DFT results

| Compound | System | Theory | Remark | ¹⁷O C_Q [MHz] |
|---|---|---|---|---|
| amorphous InGaZnO4 (cooled at 270 K/ps) | O atom (bonded to 3 In and 1 Zn at 1.94 to 2.33 Å), defect-free, quenched sample 5 | LAK on r²SCAN geometries | such values missed their lab check; a learned potential made the glass | 1.88 |